DFT results

Sc<sub>3</sub>Hf<sub>2</sub>ZrP<sub>6</sub> (No. 12) by vdW-DF3-opt2 -> E<sub>f</sub> -1.49 eV/atom
MgBeSnPbP<sub>2</sub>As<sub>2</sub> (No. 1) by HSE06 hybrid DFT -> m<sub>h</sub>* (harmonic average over directions) 0.188 m_0, formation energy referenced to the P1 phases of MgBeSn<sub>2</sub>P<sub>2</sub>As<sub>2</sub> and MgBePb<sub>2</sub>P<sub>2</sub>As<sub>2</sub> -4.859 meV/atom
Hg4ZnS4Se (R3m) by TASK -> effective mass of electrons 0.07 m_0
AgZnGaS3 (Cm) by DFT (PBEsol) -> E<sub>f</sub> -0.61 eV/atom